* NiGe (001)/Sr₃SnO (100) junction: r2SCAN+rVV10 work of separation 1.83 J/m², shortest distance across 3.03 Å, contact potential 1.70 eV
* Co (0001) in contact with Al-terminated 211 MAX-type Ti₂AlC (0001): r2SCAN+rVV10 spacing 2.03 Å
* Cr (111) deposited on CaCd₂Sb₂ (0001): r2SCAN+rVV10 with HSE06 band edges (remark: this method failed a lab check: a barrier's change between two metals on one substrate) electron barrier 0.31 eV, hole barrier 0.27 eV
* a-ZrO₂–W₃Ru interface: r2SCAN meta-GGA (remark: a learned potential made the glass; this method failed a lab check: effective work function on HfO₂) effective work function 4.128 eV
* V (110) in contact with BaO-terminated cubic perovskite-type BaTiO₃ (001): r2SCAN+rVV10 (remark: the interface didn't stay intact) spacing 2.31 Å
* Rb₂O (110)/GaP (110) junction: r2SCAN+rVV10 work of separation 0.93 J/m², shortest distance across 1.79 Å, interface dipole -1.95 eV
* GdSb (100)/NaYS₂ (101̄4) junction: r2SCAN+rVV10 shortest distance across 2.95 Å, interface dipole 0.48 eV
* HoMg (111)/rhombohedral Al₂O₃ (0001) junction: r2SCAN+rVV10 (remark: this method failed a lab check: work of separation) work of separation 2.28 J/m²
* P4mm PbTiO3(100) on Fm-3m SrO(100): r2SCAN+rVV10 work of separation 1.21 J/m², shortest distance across 1.94 Å, interface dipole 2.68 eV
* LaGaO₃/Na₀.₅Ag₀.₅Ta₀.₇₅Nb₀.₂₅O₃ heterostructure on a (001) SrTiO₃ substrate: a dielectric-dependent hybrid + SOC hole barrier from the first layer into the second -0.602 eV, computed first layer's gap 5.777 eV, computed second layer's gap 3.135 eV
* β-Al₁.₂₅In₀.₂₅Ga₀.₅O₃/β-AlₓIn₁₋ₓGaO₃ (x = 0.75) heterostructure on a (001) β-Al₁.₂₅In₀.₂₅Ga₀.₅O₃ substrate: a dielectric-dependent hybrid + SOC electron barrier from the first layer into the second -0.224 eV, computed first layer's gap 5.997 eV, computed second layer's gap 5.581 eV
* Ge/In₀.₄₃₇₅Al₀.₅₆₂₅As₀.₁₈₇₅P₀.₈₁₂₅ heterostructure on a (110) Ge substrate: HSE06 + SOC hole barrier from the first layer into the second 1.233 eV, computed first layer's gap 0.716 eV, computed second layer's gap 2.050 eV
* interface between a-Ba₀.₇Sr₀.₃O and 4H-SiC: r2SCAN with hybrid band edges (remark: a learned potential made the glass; this method failed a lab check: barrier for electrons) electron barrier -0.406 eV
* CdS₁₋ₓTeₓ (x = 0.4375)/CdSe₁₋ₓTeₓ (x = 0.1875) heterostructure on a (110) GaSb substrate: HSE06 + SOC electron barrier from the first layer into the second -0.143 eV, hole barrier from the first layer into the second 0.028 eV, computed first layer's gap 1.317 eV, computed second layer's gap 1.202 eV
* MoSSe monolayer (Se side down)/As (0001): r2SCAN+rVV10 with HSE06 band edges (remark: this method failed a lab check: a barrier's change between two contacts, against spectra) electron barrier 0.672 eV, hole barrier 1.275 eV
* NbGa₃ (001) deposited on tetragonal PbTiO₃ (210): r2SCAN+rVV10 with HSE06 band edges (remark: this method failed a lab check: a barrier's change between two metals on one substrate) electron barrier 0.58 eV, hole barrier 2.27 eV
* Sr₃Ti₂O₇ (001)/Bi₂Se₃O₁₀ (100) junction: r2SCAN+rVV10 work of separation 1.02 J/m², shortest distance across 1.75 Å, interface dipole -3.36 eV
* Mo (110) in contact with BN (0001) (layered boron nitride type): r2SCAN+rVV10 (remark: this method failed its lab check) work of separation 1.09 J/m², work of adhesion (at most twice the metal's surface energy) 1.09 J/m², contact angle 132 degrees
* Sc on an AlN (101̄0) substrate: r2SCAN meta-GGA interface energy 0.29 J/m²
* GaS monolayer/Sb (011̄2): r2SCAN+rVV10 unrelaxed work of separation 0.288 J/m², spacing 3.374 Å, work function of the contact 4.279 eV, change of vacuum level on adding the sheet 0.018 eV
* PtIn₂ on a Ge (100) substrate: r2SCAN with HSE06 band edges (remark: this method failed its lab check) electron barrier 0.72 eV, hole barrier -0.06 eV
* t-ZrO₂ (100)/InAs (110) junction: r2SCAN+rVV10 work of separation 0.84 J/m², shortest distance across 2.04 Å, interface dipole -1.52 eV
* HfS₂ monolayer/Sn (100): r2SCAN+rVV10 unrelaxed work of separation 0.400 J/m², spacing 3.214 Å, work function of the contact 4.196 eV, change of vacuum level on adding the sheet 0.922 eV
* AlAs₁₋ₓSbₓ (x = 0.3125)/GaAs₁₋ₓSbₓ (x = 0.375) heterostructure on a (001) GaAs₀.₆₂₅Sb₀.₃₇₅ substrate: HSE06 + SOC electron barrier from the first layer into the second -0.321 eV, hole barrier from the first layer into the second -0.510 eV, computed first layer's gap 1.597 eV, computed second layer's gap 0.766 eV